Calculated properties

* the gas-phase dissociative ionization e⁻ + TeMe(SiH3) → Te(SiH3)⁺ + CH3 + 2 e⁻: B2GP-PLYP-D3(BJ)//ωB97X-D3(BJ) (remark: not checked against measurements) thermochemical threshold energy at 0 K 10.60 eV
* gas-phase ion-pair formation e⁻ + TaF4(OSiMe3) → TaF3(OSiMe3)⁺ + F⁻ + e⁻: PBE0-D3(BJ)//ωB97X-D3(BJ) (remark: not checked against measurements) thermochemical threshold energy at 0 K 9.02 eV